Calculated properties

r2SCAN-L predicts that tetragonal ordered ZnS$_{0.5}$Se$_{0.5}$ [I$\bar{4}$2d] (-1% (110) biaxial strain) has a theoretical direct gap E$_g$,dir of 1.978 eV.

DFT-HSE06 predicts that orthorhombic ordered Mg$_{0.4}$Zn$_{0.2}$Cd$_{0.4}$O [Imm2] has a conduction-band effective mass of 0.28 mₑ.